Q: What does GGA-PBEsol give for B2 LaTl?
A: The coherence length ξ of the defect-free superconductor is 1012 nm, the electron–phonon coupling constant times mean square phonon energy is 27 meV², the London penetration depth λ_L in the clean limit is 69 nm and the logarithmic average phonon frequency ω_log is 4.4 meV.

Task: estimate the GGA-PBEsol result for tetragonal Y4AsS3 (space group I4/mmm, tetragonal).
Answer: coherence length ξ of the defect-free superconductor 1046 nm, electron–phonon coupling constant times mean square phonon energy 184 meV², London penetration depth λ_L in the clean limit 42 nm and logarithmic average phonon frequency ω_log 16.6 meV

Task: estimate the GGA-PBEsol result for monoclinic Ac3Ir (space group C2/m, monoclinic).
Answer: coherence length ξ of the defect-free superconductor 263 nm, electron–phonon coupling constant times mean square phonon energy 28 meV², London penetration depth λ_L in the clean limit 99 nm and logarithmic average phonon frequency ω_log 5.3 meV

Q: What does GGA-PBEsol give for orthorhombic SrHg2 (space group Imma, orthorhombic)?
A: The coherence length ξ of the defect-free superconductor is 847 nm, the electron–phonon coupling constant times mean square phonon energy is 27 meV², the London penetration depth λ_L in the clean limit is 65 nm and the logarithmic average phonon frequency ω_log is 5.4 meV.

Task: estimate the GGA-PBEsol result for orthorhombic ReRh2 (space group Cmcm, orthorhombic).
Answer: coherence length ξ of the defect-free superconductor 3595 nm, electron–phonon coupling constant times mean square phonon energy 181 meV², London penetration depth λ_L in the clean limit 50 nm and logarithmic average phonon frequency ω_log 21.2 meV

Task: estimate the GGA-PBEsol result for orthorhombic KHg2 (space group Imma, orthorhombic).
Answer: coherence length ξ of the defect-free superconductor 279 nm, electron–phonon coupling constant times mean square phonon energy 23 meV², relative spread of the superconducting gap Δ_k across the Fermi surface 82 %, London penetration depth λ_L in the clean limit 60 nm and logarithmic average phonon frequency ω_log 4.1 meV

Q: What does GGA-PBEsol give for La2CCl (space group R-3m)?
A: The coherence length ξ of the defect-free superconductor is 2033 nm, the electron–phonon coupling constant times mean square phonon energy is 233 meV², the London penetration depth λ_L in the clean limit is 64 nm and the logarithmic average phonon frequency ω_log is 17.6 meV.

Q: What does GGA-PBEsol give for tetragonal BaPtCdIn2 (space group I4mm, tetragonal)?
A: The coherence length ξ of the defect-free superconductor is 330 nm, the electron–phonon coupling constant times mean square phonon energy is 52 meV², the relative spread of the superconducting gap Δ_k across the Fermi surface is 20 %, the London penetration depth λ_L in the clean limit is 52 nm and the logarithmic average phonon frequency ω_log is 6.7 meV.

Q: What does GGA-PBEsol give for orthorhombic TaNb2MoCo2 (space group Fmm2, orthorhombic)?
A: The coherence length ξ of the defect-free superconductor is 152 nm, the electron–phonon coupling constant times mean square phonon energy is 216 meV², the relative spread of the superconducting gap Δ_k across the Fermi surface is 33 %, the London penetration depth λ_L in the clean limit is 77 nm and the logarithmic average phonon frequency ω_log is 17.7 meV.

Q: What does GGA-PBEsol give for tetragonal Cu2As (space group P4/nmm, tetragonal)?
A: The coherence length ξ of the defect-free superconductor is 2487 nm, the electron–phonon coupling constant times mean square phonon energy is 87 meV², the London penetration depth λ_L in the clean limit is 37 nm and the logarithmic average phonon frequency ω_log is 10.9 meV.

Task: estimate the GGA-PBEsol result for cubic ThPb3 (space group Pm-3m, cubic).
Answer: coherence length ξ of the defect-free superconductor 259 nm, electron–phonon coupling constant times mean square phonon energy 48 meV², relative spread of the superconducting gap Δ_k across the Fermi surface 22 %, London penetration depth λ_L in the clean limit 39 nm and logarithmic average phonon frequency ω_log 7.0 meV

Q: What does GGA-PBEsol give for hexagonal Th2ZnSi3 (space group P-6m2, hexagonal)?
A: The coherence length ξ of the defect-free superconductor is 4043 nm, the electron–phonon coupling constant times mean square phonon energy is 228 meV², the London penetration depth λ_L in the clean limit is 50 nm and the logarithmic average phonon frequency ω_log is 18.2 meV.